| crystal | space group | functional | density of states within about 0.4 eV of the Fermi energy [states/eV per atom] |
|---|---|---|---|
| LaNiSnSi | #63 | HSE06 | 0.297 |